Simulation summary

[mBEEF] Rb₂Li₂TeSe [Imma, orthorhombic], +2% uniaxial strain along [001], other dimensions held: calculated VBM–CBM gap = 3.0 eV
[HISS] HfZrS₂Se₂ [C2/m, monoclinic]: calculated VBM–CBM gap = 1.5 eV
[DFT-HSE06] Al₃P₂As [P3m1, trigonal]: calculated VBM–CBM gap = 2.0 eV
[r2SCAN+D3(BJ)-ATM] In2SbAlAs4 [R3m]: calculated VBM–CBM gap = 0.0 eV
[mTASK] InGeO3 [P-31m]: calculated VBM–CBM gap = 2.8 eV
[DFT-HSE06] calcium chromium manganese phosphide CaCrMnP₂ [I4̄m2, tetragonal], +3% biaxial strain in the (100) plane, other dimensions held: calculated VBM–CBM gap = 0.0 eV
[rev-vdW-DF2] Te₂Se [R3m, rhombohedral]: calculated VBM–CBM gap = 0.4 eV
[DFT-HSE06] SrCa₅P₃At₃ [Cm, monoclinic]: calculated VBM–CBM gap = 2.5 eV